Simulation summary

At the HSE03 level, a (11-20)-oriented surface of Tl3Br2I (P-6m2) (d_slab = 6.8 Å) shows a computed band gap of 2.69 eV.